Computed values

| Compound | Space group | System | Theory | Result |
|---|---|---|---|---|
| ordered Si₀.₅Ge₀.₄Sn₀.₁ | No. 160 | at 4 GPa | r2SCAN meta-GGA | calculated bandgap energy 0.00 eV |
| CSi₂O₆ | No. 21 | - | r2SCAN meta-GGA | ΔH_f -2.24 eV atom⁻¹ |